Simulation summary

Ba2Ag4Sn3Sb (P-4m2)
functional: DFT-r2SCAN
5p orbital population per Ba atom (occupied states): 6.0
Ba 5p-band center vs. EF (occupied states): -13.70 eV
4d orbital population per Ag atom (occupied states): 9.8
Ag 4d-band center vs. EF (occupied states): -5.00 eV
5s orbital population per Sn atom (occupied states): 1.7
Sn 5s-band center vs. EF (occupied states): -7.18 eV

zircon-type YAsO4 (I41/amd)
functional: DFT-r2SCAN
2p orbital population per O atom (occupied states): 4.9
oxygen 2p band centre (filled states only, valence band top at zero): -1.98 eV